Sr$_2$CaPt$_2$ [Immm] by r²SCAN → maximum ρλ over the transport axes 39.0 ×10⁻¹⁶ Ω m²
Y$_2$Fe$_3$Co [R-3m] by r²SCAN → saturation magnetization 0.81 T, spin polarisation P(E$_F$) -16 %
TlFe(AsO$_4$)$_2$ [I-4m2] by HSE06 → largest unsigned sphere-projected magnetic moment among iron sites 4.19 Bohr magnetons
Ti$_3$Se$_2$S$_4$ [P3m1] by r2SCAN+rVV10 → interband absorption edge 0.49 eV, absorptance averaged over the solar spectrum in the opaque limit 59 %, daylight transmittance of a 10 nm film 42 %, width of the hyperbolic frequency range 0.00 eV, average imaginary part of the interband relative permittivity (800–2500 nm) 11
V$_4$W$_2$Al$_3$C$_3$ [C2/c] by r²SCAN → plasma frequency ω$_p$ 3.91 eV, rms Fermi velocity ⟨v_F²⟩^(1/2) 4.13 ×10⁵ m/s, ρ$_{0λ}$ product 13.9 ×10⁻¹⁶ Ω m², minimum plasma energy ħω_p 2.43 eV, maximum plasma energy ħω_p 4.48 eV, ρλ product along the best axis 10.9 ×10⁻¹⁶ Ω m²
AgUVO$_6$ [P2$_1$/c] by r²SCAN → V$_{zz}$ at the Ag nucleus -7.13 ×10²¹ V/m², asymmetry parameter of the electric field gradient at Ag 0.76, V$_{zz}$ at the U nucleus 83.3 ×10²¹ V/m², asymmetry parameter of the electric field gradient at U 0.35, V$_{zz}$ at the V nucleus 1.37 ×10²¹ V/m², asymmetry parameter of the electric field gradient at V 0.21
CaTeO4 [Pbcn] by r²SCAN → c-axis electron effective mass 0.51 m0, m$_e$* along b 0.53 m0, electron effective mass m$_e$* along the a direction 0.77 m0
Y$_2$Ir$_5$Zn$_5$ [Pmmm] by r²SCAN → plasma frequency ω$_p$ 4.36 eV, rms Fermi velocity ⟨v_F²⟩^(1/2) 4.63 ×10⁵ m/s, ρ$_{0λ}$ product 13.5 ×10⁻¹⁶ Ω m², minimum plasma energy ħω_p 2.75 eV, maximum plasma energy ħω_p 6.08 eV, ρλ product along the best axis 7.65 ×10⁻¹⁶ Ω m²
KLiNpBr$_6$ [P-31c] by r2SCAN+U → formation energy -1.8 eV atom⁻¹
KIn2UCl8 [P2/m] by r2SCAN+rVV10 shifted to the HSE06 gap → refractive index along c* at a wavelength of 589 nm 1.67, refractive index n$_b$ at 589 nm 1.97, refractive index for 589 nm light polarised parallel to the a-axis 2.00
Sr2CrZrO6 [I4/m] by r2SCAN+U → n(Cr 3d) per atom summed over filled states 3.9, occupied Cr 3d band centre relative to the VBM -3.03 eV, n(Zr 4d) per atom summed over filled states 1.9, occupied Zr 4d band centre relative to the VBM -3.42 eV, n(O 2p) per atom summed over filled states 5.1, occupied O 2p band centre relative to the VBM -2.44 eV
CsNaPaCl$_6$ [P-31c] by HSE06 → computed VBM–CBM gap 3.5 eV
Ir$_5$Zn$_2$GeB$_2$ [P4/mbm] by r²SCAN → Bader volume averaged over Ir sites 16.7 Å³, Bader volume averaged over Zn sites 10.2 Å³, Bader volume averaged over Ge sites 10.9 Å³, Bader volume averaged over B sites 6.0 Å³
NdMoO$_4$Br [P-1] by r2SCAN shifted to the HSE06 gap (remark: 4f levels left out) → photon energy at which the direct absorption coefficient reaches 1 μm⁻¹ 4.01 eV, computed absorption edge offset above E$_g$ 0.95 eV, photon energy at which the direct absorption coefficient reaches 10 μm⁻¹ 4.59 eV, direct absorption coefficient at 589 nm 0.00 per μm, ideal solar cell efficiency for a 0.5 μm thick absorber with direct absorption only 0.5 %
LiTl2AuTe2 [Ibam] by r2SCAN+rVV10 → formation energy -0.4 eV atom⁻¹
Ba$_2$Ag$_3$Zn$_4$Al [P-4m2] by r²SCAN → atomic volume 23 Å³ per atom